DFT results

Q: What does r²SCAN+rVV10 give for single Sn atom on Te-deficient freestanding monolayer 1H-MoTe₂, one Te atom removed from the top surface (transition-state structure for through-plane migration across the sheet)?
A: The energy cost of deforming the sheet is 4.05 eV.

Task: estimate the r²SCAN+rVV10 result for single Zr atom on Se-deficient freestanding monolayer 1H-MoSe₂, one Se atom removed from the top surface (transition-state structure for through-plane migration across the sheet) (remark: the highest hop lies on one face, not in the crossing).
Answer: energy cost of deforming the sheet 0.48 eV